Simulation summary

At the r2SCAN+U level, MgGaCrO4 in #91 shows a net magnetic moment μ of 0.00 μ_B/atom. At the r2SCAN meta-GGA level, Ca4Ti3SnSi4O20 in #2 shows a net magnetic moment μ of 0.00 μ_B/atom. At the DFT (PBEsol) level, Sc4NiPt2 in #139 (remark: the magnetic order is undecided) shows a net magnetic moment μ of 0.18 μ_B/atom. At the r2SCAN meta-GGA level, Ca6PbO8 in #225 shows a net magnetic moment μ of 0.00 μ_B/atom. According to r2SCAN meta-GGA, Cu8Al in I4/mmm has a net magnetic moment μ of 0.00 μ_B/atom. According to r2SCAN meta-GGA, NbFe2B4 in #71 has a net magnetic moment μ of 0.00 μ_B/atom. At the r2SCAN meta-GGA level, BaZn2Sb2 in #62 shows a net magnetic moment μ of 0.00 μ_B/atom. At the HSE06 hybrid DFT level, Rb2TeS4 in #14 shows a net magnetic moment μ of 0.00 μ_B/atom. According to HSE06 hybrid DFT, Pb8U3Te5O32 in #2 has a net magnetic moment μ of 0.00 μ_B/atom. According to r2SCAN meta-GGA, Os2Ge3 in #60 has a net magnetic moment μ of 0.00 μ_B/atom. According to optB86b-vdW, TmPtSb in #216 (remark: 4f moments left out) has a net magnetic moment μ of 0.00 μ_B/atom. At the r2SCAN+rVV10 level, RbBi4Se7 in C2/m shows a net magnetic moment μ of 0.00 μ_B/atom. According to r2SCAN meta-GGA, SrMgF4 in #36 has a net magnetic moment μ of 0.00 μ_B/atom. At the r2SCANh level, ZnBeTe2 in #122 shows a net magnetic moment μ of 0.00 μ_B/atom. At the r2SCAN meta-GGA level, LiHg2 in #139 shows a net magnetic moment μ of 0.00 μ_B/atom. At the r2SCAN meta-GGA level, RbGd2CuS4 in #63 shows a net magnetic moment μ of 0.00 μ_B/atom. At the r2SCANh level, tetragonal BaMoO4 shows a net magnetic moment μ of 0.00 μ_B/atom. At the r2SCAN+U level, LiMnFeF6 in #150 shows a net magnetic moment μ of 0.00 μ_B/atom. At the r2SCAN meta-GGA level, La3Bi2Te in C2/m shows a net magnetic moment μ of 0.00 μ_B/atom. At the r2SCAN meta-GGA level, TiWNi6 in #25 shows a net magnetic moment μ of 0.00 μ_B/atom. According to r2SCAN meta-GGA, CdGaSbS in #160 has a net magnetic moment μ of 0.00 μ_B/atom. At the r2SCAN+rVV10 level, Cu2TeSe2 in #12 shows a net magnetic moment μ of 0.00 μ_B/atom. According to r2SCAN+rVV10, Sc3Ag4Zn2 in Cccm has a net magnetic moment μ of 0.00 μ_B/atom. At the r2SCAN+rVV10 level, TaRu2 in #62 shows a net magnetic moment μ of 0.00 μ_B/atom. According to r2SCAN+rVV10, rock-salt LuBi in Fm-3m has a net magnetic moment μ of 0.00 μ_B/atom. At the r2SCAN+rVV10 level, YGa2S4 in #166 shows a net magnetic moment μ of 0.00 μ_B/atom. At the r2SCAN meta-GGA level, Au4Si in #121 shows a net magnetic moment μ of 0.00 μ_B/atom. According to HSEsol, NaSb in P21/c has a net magnetic moment μ of 0.00 μ_B/atom. According to r2SCAN meta-GGA, HgIn4Te3 in P2/c has a net magnetic moment μ of 0.00 μ_B/atom. According to r2SCAN meta-GGA, Ca2AlO3Br in P4/nmm has a net magnetic moment μ of 0.00 μ_B/atom. At the r2SCANh level, tetragonal PbTiO3 in #99 shows a net magnetic moment μ of 0.00 μ_B/atom. At the vdW-DF3-opt2 level, Ba2Zn in I4/mmm shows a net magnetic moment μ of 0.00 μ_B/atom.